Computed values

InSb3S6 (Cmc2_1) by vdW-DF-C09 → calculated largest Eg near the Fermi energy 1.185 eV, calculated energy separation between the highest filled and lowest empty states 1.185 eV
In4Al3P5Sb2 (Cm), Ga-for-Al substitution (Ga_Al) (site 3 of 3), x_Ga = 16.7% by hybrid DFT (HSE06) → calculated largest Eg near the Fermi energy 1.177 eV, calculated energy separation between the highest filled and lowest empty states 1.177 eV
Sr2CuP2O8 (C2/m), neutral native O interstitial (O_i), 26-atom supercell by hybrid DFT (HSE06) (remark: not the ground state; doubtful) → calculated largest Eg near the Fermi energy 3.383 eV
Ge4HfSnO8 (P2/m), neutral Ge vacancy (V_Ge) (site 2 of 2), 42-atom supercell by hybrid DFT (HSE06) → calculated largest Eg near the Fermi energy 1.002 eV, calculated energy separation between the highest filled and lowest empty states 0.708 eV, net spin magnetisation per cell 2 Bohr magnetons
BeLa3CrS7 (P6_3) by DFT (r2SCAN) (remark: not the ground state) → calculated largest Eg near the Fermi energy 1.436 eV, calculated energy separation between the highest filled and lowest empty states 1.436 eV
PbSnSSe (R-3m) by hybrid DFT (HSE06) → calculated largest Eg near the Fermi energy 0.233 eV, calculated energy separation between the highest filled and lowest empty states 0.233 eV
RbPO2H2 (Pnma), Cs-for-Rb substitution (Cs_Rb), x_Cs = 25% by hybrid DFT (HSE06) → calculated largest Eg near the Fermi energy 6.639 eV, calculated energy separation between the highest filled and lowest empty states 6.639 eV
Ba2La2NiTe2O12 (R-3), neutral antisite La on the Te sublattice (La_Te), 38-atom supercell by DFT (r2SCAN) → calculated largest Eg near the Fermi energy 0.404 eV, calculated energy separation between the highest filled and lowest empty states 0.000 eV